[DFT-LDA] HfNbAlC (P-3m1), N-for-C substitution (next to 6 Nb), substituted fraction x = 1/8 (remark: doubtful: it includes the strain energy of another functional's geometry): substitution energy = -1.97 eV
[DFT (PBEsol)] ordered SrHf0.5Zr0.5O3 (I4/m), La-for-Sr substitution, substituted fraction x = 1/6: substitution energy = 0.71 eV
[SevenNet-l3i5 (machine-learned potential)] InSbSTe2 (R3m), Br-for-Te substitution (next to 3 Sb), substituted fraction x = 1/14 (remark: doubtful: it includes the strain energy of another functional's geometry): substitution energy = -1.33 eV
[DFT (PBE)] moissanite-6H (carborundum), P-for-C substitution (site 1 of 3), substituted fraction x = 1/24 (remark: doubtful: it includes the strain energy of another functional's geometry): substitution energy = 2.71 eV
[r2SCAN meta-GGA] MgRuSn4 (I4/mcm), Zn-for-Mg substitution, substituted fraction x = 1/4 (remark: doubtful: it includes the strain energy of another functional's geometry): substitution energy = 0.62 eV
[DFT (PBEsol)] HfNbC2 (P4/mmm), Zr substituting for Hf, 1 in 8: substitution energy = 0.18 eV
[DFT (PBEsol)] zinc-blende GaBi (F-43m), Sn substituting for Bi, 1 in 16: substitution energy = -0.01 eV
[DFT (PBEsol)] NiAs-type SnCu (P63/mmc), Zn substituting for Cu, 1 in 16: substitution energy = 0.25 eV
[DFT-LDA] MoSTe (P63mc), W-for-Mo substitution, substituted fraction x = 1/8 (remark: doubtful: it includes the strain energy of another functional's geometry): substitution energy = 0.42 eV
[DFT (PBE)] Zr3TiN4 (R-3m), Sc substituting for Zr (site 2 of 2), 1 in 12: substitution energy = -0.53 eV
[r2SCAN meta-GGA] R8 germanium, substitutional P (site 2 of 2), substituted fraction x = 1/32: substitution energy = 0.34 eV
[r2SCAN meta-GGA] Co3Ni2Si10 (P-1), Cu-for-Ni substitution, substituted fraction x = 1/4: substitution energy = 1.64 eV
[MACE-MPA-0 (machine-learned potential)] Ga3PAs2 (P3m1), Ge-for-P substitution, biaxially strained by +0.5% in the (0001) plane ({111} in cubic notation), substituted fraction 1/4: substitution energy = 0.96 eV
[DFT (PBE)] HfSnS4 (P3m1), Cl-for-S substitution (site 2 of 4), substituted fraction x = 1/16 (remark: doubtful: it includes the strain energy of another functional's geometry): substitution energy = -0.31 eV
[PBEsol+D3(BJ)] SnSi4C5 (P3m1), Ge substituting for Si (site 4 of 4), 1 in 16 (remark: doubtful: it includes the strain energy of another functional's geometry): substitution energy = 1.20 eV
[DFT (PBE)] defect chalcopyrite CdAl2Te4 (I-4), Li substituting for Cd, 1 in 5: substitution energy = 0.01 eV